Computed values

Formula	Symmetry	Functional	Result
hexagonal LiBa2AgP2	P-6m2	r²SCAN+rVV10	ΔE_hull 1 meV/atom; cohesive energy E_c 3.73 eV/atom; D_calc 4.90 g/cc
monoclinic ordered Sr0.5Ca0.5IBr	C2/m	r²SCAN+rVV10	closest Ca–Br contact distance 2.90 Å; closest Sr–Br contact distance 3.05 Å; closest Ca–I contact distance 3.13 Å